a (1 0 0)-oriented Hf₄CN surface (No. 109) (3.8 Å thick) was studied in HSE06, where its DOS within ~0.2 eV of EF equals 0.709 states/eV per atom.
a (1 0 0)-oriented Ta₃Pd surface (No. 65) (10.3 Å thick) was studied in r²SCAN, where its DOS within ~0.2 eV of EF equals 0.951 states/eV per atom.
Within PBEsol, LaIr2Ge2 (P4/nmm) is found to have a DOS within ~0.2 eV of EF of 0.570 states/eV per atom.
ZrAuGa (No. 187) was studied in HSE06, where its DOS within ~0.2 eV of EF equals 0.239 states/eV per atom.
Within r²SCAN, ruthenium dinitride (No. 58) is found to have a DOS within ~0.2 eV of EF of 0.344 states/eV per atom.
Within r²SCAN, YbPt3 (Pm-3m) (remark: doubtful) is found to have a DOS within ~0.2 eV of EF of 4.264 states/eV per atom and a Fermi-surface average of vF of 0.887 10⁵ m/s.
Within PBEsol, a (112̄0)-oriented Ti₄InC₂P surface (No. 187) (7.8 Å thick) is found to have a DOS within ~0.2 eV of EF of 0.574 states/eV per atom.
Within r²SCAN, a (1 0 0)-oriented Zr₃CoBi surface (No. 11) (13.5 Å thick) is found to have a DOS within ~0.2 eV of EF of 0.884 states/eV per atom.
Within PBEsol, the (110) surface of Rh3PtAl4 (P4/mmm) (4.1 Å film) is found to have a DOS within ~0.2 eV of EF of 0.521 states/eV per atom.
Within optPBE-vdW, a (101̄0)-oriented TiPd₂In surface (No. 194) (11.4 Å thick) is found to have a DOS within ~0.2 eV of EF of 0.776 states/eV per atom.
Within LDA, a (0 0 1)-oriented ScGe₃ surface (No. 63) (5.7 Å thick) (remark: doubtful) is found to have a DOS within ~0.2 eV of EF of 0.635 states/eV per atom.
a (0001)-oriented Ca₄Au₂Ge surface (No. 166) (16.5 Å thick) was studied in PBEsol (remark: doubtful), where its DOS within ~0.2 eV of EF equals 0.391 states/eV per atom.
Within PBEsol, a (101̄0)-oriented film of LaPtPdIn (~8 Å thick, outermost La replaced by Y) is found to have a DOS within ~0.2 eV of EF of 0.594 states/eV per atom.
a (0 0 1)-oriented TiGaAl surface (No. 141) (12.0 Å thick) was studied in LDA, where its DOS within ~0.2 eV of EF equals 0.471 states/eV per atom.
MoPd7 (I4/mmm) was studied in r²SCAN+SOC, where its DOS within ~0.2 eV of EF equals 0.834 states/eV per atom.
Within r²SCAN+SOC, Sc₃Au₂Ga₄ (No. 12) is found to have a DOS within ~0.2 eV of EF of 0.459 states/eV per atom.
a (1 0 0)-oriented ScCo₂BSi surface (No. 107) (5.4 Å thick) was studied in GAM, where its DOS within ~0.2 eV of EF equals 0.746 states/eV per atom.
Within LDA, CoNi (P-6m2) is found to have a DOS within ~0.2 eV of EF of 1.083 states/eV per atom, a Fermi-surface average of vF of 2.992 10⁵ m/s, a spin polarisation near the Fermi level of -70.68 % and a maximum atom-resolved spin moment of 1.598 Bohr magnetons. When CoNi (Fm-3m) is measured, the ordered moment is 1.8 μB (for Co, neutron diffraction).
Within r²SCAN+SOC, a (1 0 0)-oriented Ba₆Au₂Al surface (No. 69) (11.4 Å thick) is found to have a DOS within ~0.2 eV of EF of 0.927 states/eV per atom.
a (0 0 1)-oriented TaNb₂ surface (No. 139) (19.7 Å thick) was studied in LDA, where its DOS within ~0.2 eV of EF equals 1.310 states/eV per atom.
Within LDA, a two-dimensional structure of TiSnSe₄ (No. 12) (1-layer slab) is found to have a DOS within ~0.2 eV of EF of 0.244 states/eV per atom.
The (11-20) surface of La3N2S (P-3m1) (9.5 Å film) was studied in HSE06, where its DOS within ~0.2 eV of EF equals 0.309 states/eV per atom.
Within HSE06, V2NiCu (P4/mmm) is found to have a DOS within ~0.2 eV of EF of 0.564 states/eV per atom and a Fermi-surface average of vF of 4.697 10⁵ m/s.
a (1 1 1)-oriented niobium surface (No. 227) (15.4 Å thick) was studied in r²SCAN+SOC (remark: doubtful), where its DOS within ~0.2 eV of EF equals 0.839 states/eV per atom.